- In-Ga-Zn oxide (amorphous, 3:1:2 metal atomic ratio), In atom (bonded to 5 O; 3.65 Å from the defect) at interstitial H (charge -1; as a hydroxyl; nearest metals Zn at 2.3 Å, Zn at 2.5 Å, In at 2.6 Å, In at 2.6 Å and In at 2.9 Å): DFT (r2SCAN) (remark: such values missed their lab check, which had only other elements; a learned potential made the glass; it may ionize in a larger cell; metals trap two of the electrons, and in HSE06 such forms are almost never as stable as charge +1) indium-115 quadrupolar coupling C_Q 159 MHz, electric field gradient asymmetry parameter 0.59
- a-InGaZnO4 at a low density of 5.53 g/cm³, H atom (of a hydroxyl; nearest O at 1.005 and 1.70 Å; its O has Ga at 1.94 Å (which has 4 O), Zn at 2.00 Å (4 O), In at 2.34 Å (5 O)) at an O vacancy holding two H (charge +2; as one H on metal and a hydroxyl; the missing O was bonded to 2 In and 1 Zn; nearest metals In at 2.1 Å, In at 2.1 Å, Zn at 2.6 Å, Zn at 3.6 Å and Zn at 3.6 Å): DFT (r2SCAN) (remark: such values missed their lab check, which had only other elements; a learned potential made the glass) ²H quadrupole coupling C_Q (eQV_zz/h) 0.182 MHz, electric field gradient asymmetry parameter 0.02
- α-cristobalite SiO2(101) with 4.9 single silanols per nm², etch step (*O)3GeF + HF(g) → (*O)2GeF2 + *OH (HF breaking the Ge-O back bond; Ge in place of the reacting Si atom), 1.63 nm² cell: r2SCAN+rVV10 Ge-F distance at the transition state (a bond that the reaction forms) 2.06 Å, O-H distance at the transition state (a bond that the reaction forms) 1.19 Å, scissile F–H bond length in the transition structure 1.17 Å, scissile Ge–O bond length in the transition structure 1.90 Å, lower limit of the transition-state imaginary vibrational frequency 540 cm-1
- chlorinated monoclinic HfO2(-111), with 9.2 Cl per nm², reaction Hf* + 4 Cl* + 2 H(Me2amd)(g) → Hf vacancy + HfCl2(Me2amd)2(g) + 2 HCl(g) (Me2amd = N,N'-dimethylacetamidinate) at a top Hf atom (originally bonded to 4 O and 3 Cl), 1.31 nm² cell: r2SCAN+rVV10 (remark: this method missed its lab check on which materials etch; includes the strain of a crowded layer; may include a rearrangement of the surface) energy change of the overall reaction per etched atom 1.59 eV